DFT results

crystal, symmetry, system, method, remark, formation energy [eV]
ZrSnS3Se, "Imm2, orthorhombic", "neutral V_Sn, relative to the pure elements, supercell of 24 atoms", r²SCAN, -, 3.20
CoNiGe4, "Fmmm, orthorhombic", "neutral Ge_i, relative to the pure elements, supercell of 24 atoms", r2SCAN+rVV10, -, 3.56
K2HgSnSe4, "I-42m, tetragonal", "neutral V_Se, relative to the pure elements, supercell of 32 atoms", SCAN+rVV10, doubtful: it includes the strain energy of another functional's geometry, 1.38
Li2MnTeO6, "C2, monoclinic", "neutral Te_Li (6-fold site), relative to the pure elements, supercell of 30 atoms", r2SCAN+rVV10, -, 6.63
Sc2Ga2Al, "P4/mbm, tetragonal", "neutral V_Ga, relative to the pure elements, supercell of 30 atoms", r²SCAN, -, 1.81
Ca3Pt6B2Si, C2/m, "neutral Ca vacancy (16-fold site), 36-atom cell, from the pure elements", GGA-PBEsol, -, 2.30
ordered In0.5Ga0.5As0.375Sb0.625, "Pmm2, orthorhombic", "neutral V_Sb (site 5 of 5), relative to the pure elements, supercell of 32 atoms", r²SCAN, doubtful, 2.49
LaPd6In, "P4/mmm, tetragonal", "neutral V_Pd (next to 2 In, 2 La and 8 Pd), relative to the pure elements, supercell of 32 atoms", LDA, doubtful: it includes the strain energy of another functional's geometry, 1.45